DFT results

1. GeSi3O8 (C2/m, #12), neutral oxygen vacancy (site 1 of 3), 36-atom cell, μ_i = μ_i(pure element): DFT (PBE) (remark: doubtful: it includes the strain energy of another functional's geometry) energy of formation 4.7 eV
2. MoTaN2 (P6_3/mmc, #194): PET-OMat-S (machine-learned potential) lowest optical phonon frequency at Γ (imaginary shown as negative) 108.9 cm⁻¹